Computed values

scandium tellurate [P4₂/mnm], substitutional F on the O site (F_O), Wyckoff 4f, x = 0.29, y = 0.29, z = 0 by r2SCAN with HSE06 band edges → emission FWHM at 300 K for hole capture in charge state -1 0.70 eV
2H-WSe2 [P63/mmc], Ta on W's site next to interstitial H by DFT (r2SCAN) → complex binding energy for (Ta_W-Hᵢ)⁰ from Ta_W⁻¹ + Hᵢ⁺¹ (isolated defects minus complex) 0.67 eV
diamond cubic silicon [Fd3̄m], Zn-Cu pair (Zn_Si–Cuᵢ) by DFT (r2SCAN) → complex binding energy for (Zn_Si-Cuᵢ)⁺¹ from Zn_Si⁰ + Cuᵢ⁺¹ (isolated defects minus complex) 0.79 eV, complex binding energy for (Zn_Si-Cuᵢ)⁰ from Zn_Si⁻¹ + Cuᵢ⁺¹ (isolated defects minus complex) 1.01 eV, complex binding energy for (Zn_Si-Cuᵢ)⁻¹ from Zn_Si⁻² + Cuᵢ⁺¹ (isolated defects minus complex) 1.24 eV
Cs₂TlBr₅(100) surface [Pnma], terminated by a half-occupied layer of Cs over Cs, 3 Br, 3 Br, a half-occupied layer of Cs and Tl, from the bulk band edges by hybrid DFT (HSE06) → electron affinity χ 3.09 eV
ordered Cd₀.₅Zn₀.₅Te [I4̄2d], H interstitial (Hᵢ), at the defect's most favorable μ limit by r2SCAN+rVV10 with HSE06 band edges → defect formation energy E^f for a mid-gap Fermi level 2.11 eV
Mg4Te3S [Pmn21], Te vacancy, site 2a at 0 0.16 0.61 by hybrid DFT (HSE06) → charge-state transition level (+2/0) referenced to the VBM 1.98 eV, charge-state transition level (+2/0) under the CBM 1.35 eV, charge-state transition level (0/-1) referenced to the VBM 2.99 eV, charge-state transition level (0/-1) under the CBM 0.35 eV
CaB₂C₂ [I4/mcm], substitutional Li on the Ca site (Li_Ca) by hybrid DFT (HSE06) → charge-state transition level (0/-1) referenced to the VBM 0.02 eV, charge-state transition level (0/-1) under the CBM 0.97 eV
Ag2HgSiTe4 [I-42m], (001) surface, ending in half a plane of Ag over 2 Te, from the bulk band edges by r2SCAN+rVV10 → electron affinity χ 4.53 eV
zinc-blende BeS [F-43m], Al on Be's site by hybrid DFT (HSE06) → charge-state transition level (+1/0) referenced to the VBM 3.99 eV, charge-state transition level (+1/0) under the CBM 0.10 eV
PtSi₃P₂(014) surface [P1], terminated by PtSi₂.₅P₁.₅ (out of PtSi₃P₂) over PtSi₃P₂, from the bulk band edges by DFT (r2SCAN) → electron affinity χ 4.31 eV
3C-silicon carbide, substitutional Na on the Si site (Na_Si), at the defect's most favorable μ limit by r2SCAN with HSE06 band edges (remark: further charges may be stable) → formation energy (charge +2, Fermi level at VBM) 6.75 eV, formation energy (charge 0, Fermi level at VBM) 6.32 eV, formation energy (charge -1, Fermi level at VBM) 8.14 eV, formation energy (charge -2, Fermi level at VBM) 10.34 eV, formation energy (charge -3, Fermi level at VBM) 13.05 eV
tungsten sulfoselenide [P3̄m1] by r2SCAN+rVV10 with HSE06 band edges → Fermi-level limit for hole doping measured upward from the top of the valence band -1.53 eV, n-type pinning energy below the conduction band minimum -0.97 eV
cubic Rb2TiF6 [Fm-3m], (331) surface, ending in 2 F over RbF by DFT (r2SCAN) → E_SS − E_V (filled surface states) 0.35 eV, tensile surface stress τ averaged over in-plane directions 0.0 N/m
Sc₂SbSe [Pmmn] by DFT (r2SCAN) → density of states at the Fermi level with spin-orbit coupling 0.44 per eV per atom
Sr₃MoO₆(010) surface [P2₁/c], terminated by O over O and SrO, from the bulk band edges by hybrid DFT (HSE06) → ionization energy 6.73 eV
silver tellurite [C2/m] by r2SCAN+rVV10 → energy of exfoliation 15.1 meV Å⁻², exfoliation energy E_exf 35 meV/atom, exfoliation energy for a more favorable stacking order 29.0 meV Å⁻²
CuMnTeO₆ [P4₂nm] by DFT (r2SCAN) → saturation magnetisation μ_0M_s 0.25 T, spin polarization ratio at the Fermi level 100 %
wurtzite gallium nitride [P6₃mc], O-Si pair (O_N–Si_Ga) by hybrid DFT (HSE06) (remark: shallow levels aren't counted) → most positive stable net charge 2 e, most negative stable charge state 0 e
C₅H₅AgClN₃O₃ [P2₁2₁2], O-site vacancy (V_O), Wyckoff 4c, x = 0.12, y = 0.91, z = 0.34, at equilibrium with the competing phases the host would decompose into by r2SCAN+rVV10 with HSE06 band edges (remark: further charges may be stable; Its formation energy is below zero at every Fermi level, so either the crystal takes up this defect in bulk, or a competing phase that would limit it isn't listed) → formation energy (charge +1, Fermi level at VBM) -0.58 eV, formation energy (charge 0, Fermi level at VBM) -0.80 eV
β-gallium oxide, Zn-Zn pair (Zn_Ga–Zn_Ga) by hybrid DFT (HSE06) → total magnetic moment in charge state 0 0 Bohr magnetons, total magnetic moment in charge state -1 1 Bohr magnetons, total magnetic moment in charge state -2 0 Bohr magnetons
Y₅Ge₃O(0001) surface [P6₃/mcm], terminated by a half-occupied layer of Y₂O over Y₃Ge₃ by DFT (r2SCAN) → surface energy 1.19 J m⁻²
AgAlTeS(110) surface [Cc], terminated by Te over Al, from the bulk band edges by hybrid DFT (HSE06) → electron affinity χ 3.68 eV
TiTa₂O₆(100) surface [P4₂/mnm], terminated by 3 O over TiTa₂ by DFT (r2SCAN) → outward relaxation of surface O atoms relative to the slab center -0.01 Å
Zn4P6N12S [I-43m], interstitial N by r2SCAN with HSE06 band edges (remark: further charges may be stable) → charge-state transition level (+1/0) referenced to the VBM 1.81 eV, charge-state transition level (+1/0) under the CBM 4.02 eV, charge-state transition level (0/-1) referenced to the VBM 3.15 eV, charge-state transition level (0/-1) under the CBM 2.68 eV, charge-state transition level (-1/-3) referenced to the VBM 5.22 eV, charge-state transition level (-1/-3) under the CBM 0.61 eV